First-principles data

r²SCAN predicts that the (201) facet of PdCu5Ga2 (space group Pbam) has a γ_surf of 1.26 J m-2.
r2SCAN+rVV10 predicts that the (100) facet of ordered Cd0.75Zn0.25Se (space group P-43m) has a γ_surf of 0.61 J m-2.
r²SCAN gives the (107) facet of ordered W0.4Mo0.6 (space group I4/mmm) a γ_surf of 3.41 J m-2.
RPBE predicts that the (10-2) facet of Pd5Se4 (space group P21/c) has a γ_surf of 0.30 J m-2.
r2SCAN+rVV10 predicts that the (0001) surface of Bi2Sn3Te6 (space group R-3m) has a γ_surf of 0.15 J m-2.
r²SCAN gives the (21-30) facet of LuGaO3 (space group P63/mmc) a γ_surf of 1.27 J m-2.
r²SCAN gives the (100) surface of NiGeSb (space group Pbca) (no spin) a γ_surf of 0.97 J m-2.
r²SCAN predicts that the (121) facet of LaMg5Zn2 (space group Immm) has a γ_surf of 0.89 J m-2.